Calculated properties

compound	space group	case	functional	result
CaSc4Ga5(110) slab	P4/mmm	film 4.8 angstroms in thickness	PET-OMAD-S (machine-learned potential)	surface energy σ 1.11 J/m^2
TiV2C2	R-3m	-	DFT (PBEsol)	density of states within about 0.2 eV of the Fermi energy 0.357 states/eV per atom; isotropic shear modulus μ (Hill approximation) 141.3 GPa; Young's modulus (Voigt–Reuss–Hill average) 354.1 GPa; elastic constant C11 459.6 GPa; elastic constant C12 119.9 GPa; elastic constant C13 130.9 GPa
HfAg	-	(001) film, ≈13 Å thick, Hf → Ti substitution at the outermost Hf sites	v2-sregTM	magnetization M 0.37 Bohr magnetons per atom
Zr2TiSiO8	Pm	-	SevenNet-0 (machine-learned potential)	average volume per atom 12.4 Å³ per atom
La9AlSn2	P4/mmm	Pb substituting for Sn, 1 in 4	DFT (PBEsol)	energy of substitution 0.42 eV
BaCu2InS4	I-42m	In_Ba^0, supercell size: 32 atoms, reference: pure elements	DFT (r2SCAN)	formation enthalpy 4.51 eV
ordered Hf0.5Zr0.5Ge	R-3m	v_Hf^0, 52-atom supercell	hybrid DFT (HSE06)	density of states within about 0.4 eV of the Fermi energy 0.260 states/eV per atom
LaPdRh3Hg	R3m	-	DFT (r2SCAN)	average volume per atom 18.1 Å³ per atom